Calculated properties

Crystal, System, Theory, Remark, Shortest bond from adsorbate N to surface Ge [Å], Shortest H···N hydrogen-bond distance (surface O-H donor) [Å], Largest change in N-H bond length on adsorption [Å]
"NH2 on Ge(100)-(2×1) where every dimer carries one OH on one atom and one H on the other, the OH always on the same side of the row", "coverage 0.78 per nm², intact", r²SCAN+rVV10, "at best metastable, as a reacted form is lower in r2SCAN+rVV10; a bond of the surface opens", 1.89, 1.90, -0.008